Computed values

According to HSE06, a sheet of SnPb3Se4 (remark: doubtful: it includes the strain energy of another functional's geometry) has an energy of mixing from SnSe and PbSe as such sheets of 2.032 meV/atom.